Computed values

NaLaVO4 (space group I4mm), no spin / revPBE (remark: doubtful) / mean density of states in a window of roughly ±0.4 eV centred on EF 0.470 states/eV per atom
Hf4AgZnAl6 (space group C2/m, monoclinic), [010]–[100] shear strain: +4.5% / PW91 / mean density of states in a window of roughly ±0.4 eV centred on EF 0.565 states/eV per atom
Nb3Al3C5 (space group P63/mmc, hexagonal), in the unit cell of Hf3Al3C5 / r2SCAN / mean density of states in a window of roughly ±0.4 eV centred on EF 0.317 states/eV per atom
Hf2Zr3VN6 (space group C2) / PBEsol / mean density of states in a window of roughly ±0.4 eV centred on EF 0.384 states/eV per atom
VCoSi (space group Amm2, orthorhombic), biaxially strained by +3% in the (001) plane, cell otherwise fixed / PBEsol / mean density of states in a window of roughly ±0.4 eV centred on EF 1.054 states/eV per atom / avg. in-plane stress (+ = tension) 14.33 GPa
Nb5MoN6 (space group P-6m2) / r2SCAN / mean density of states in a window of roughly ±0.4 eV centred on EF 0.173 states/eV per atom
Ta2V3Si (space group P63/mmc, hexagonal), biaxially strained by +4.5% in the (0001) plane, cell otherwise fixed / r2SCAN / mean density of states in a window of roughly ±0.4 eV centred on EF 1.058 states/eV per atom / strain energy 69.07 meV atom⁻¹ / avg. in-plane stress (+ = tension) 15.10 GPa
Ti3MoSi8 (space group C222, orthorhombic), (001)-plane biaxial strain: -0.5% / PBE / mean density of states in a window of roughly ±0.4 eV centred on EF 0.319 states/eV per atom
InAl5N3P3 (space group P3m1) / rSCAN / mean density of states in a window of roughly ±0.4 eV centred on EF 0.057 states/eV per atom
Pb6C5Ge (space group R3, rhombohedral) / r²SCAN+rVV10 / mean density of states in a window of roughly ±0.4 eV centred on EF 0.060 states/eV per atom
TiTaSi2 (space group Pm), at 2.5 GPa / r2SCAN / mean density of states in a window of roughly ±0.4 eV centred on EF 0.482 states/eV per atom
In3Li5O4 (space group C2/m, monoclinic) / PBE / mean density of states in a window of roughly ±0.4 eV centred on EF 0.185 states/eV per atom
Ti2VMoS8 (space group P3m1, trigonal) / optB88-vdW / mean density of states in a window of roughly ±0.4 eV centred on EF 0.319 states/eV per atom / spin polarization near the Fermi level -5.22 % / maximum atom-resolved spin moment 0.736 μB
MnTe2 (space group Pa-3) / revPBE / mean density of states in a window of roughly ±0.4 eV centred on EF 0.617 states/eV per atom / spin polarization near the Fermi level -8.80 % / maximum atom-resolved spin moment 3.438 μB [experiment: ordered moment = 5 μB (pyrite, for Mn)]
HfZrTi2Mo2N6 (space group Pm), +2% biaxial strain in the (001) plane / PBE / mean density of states in a window of roughly ±0.4 eV centred on EF 0.371 states/eV per atom / strain energy 10.85 meV atom⁻¹ / avg. in-plane stress (+ = tension) 8.161 GPa
HfMoN2 (space group P3m1, trigonal) / LDA / mean density of states in a window of roughly ±0.4 eV centred on EF 0.360 states/eV per atom